First-principles data

With DFT-PBE, we obtain for the L12 NbRu3 (221) surface a surface energy σ of 2.51 J/m².
Calculations on delafossite AlAuO2 in R-3m, no. 166 with DFT-r2SCAN yield a calculated minimum direct energy gap of 2.20 eV.
Calculations on the (001) surface of CsPaO3 in C2/m (another cut) with r2SCAN+rVV10 (remark: may be polar) yield a surface energy σ of 0.84 J/m².
With r2SCAN, we obtain for MoSe2 containing 10^20.6 Nb atoms/cm³, grown at 900 °C and anion richness 0.8 (0 = anion-poor, 1 = anion-rich) a log10 of the hole concentration in cm⁻³ of 20.60, an acceptor level above the valence band maximum of 0.0840 eV and a thermodynamic supersaturation of -0.150 eV.
With DFT-r2SCAN, we obtain for MgO6TeZr in P312, no. 149 an E_form of -2.30 eV atom⁻¹.
With RPBE, we obtain for the B2PrRu2 (111) surface in Fddd, no. 70 a RPBE molecular adsorption energy of N2 of -0.87 eV.
Calculations on AsO5Ta in P4/n, no. 85 with DFT-r2SCAN yield a theoretical density of 6.43 g/cm³, an energy above the lowest-energy combination of other phases of 6 meV per atom and an E_coh of 5.79 eV atom⁻¹.
With r2SCAN+rVV10, we obtain for rhombohedral bismuth triiodide in R-3, no. 148 a total magnetic moment per atom of 0.00 μ_B/atom.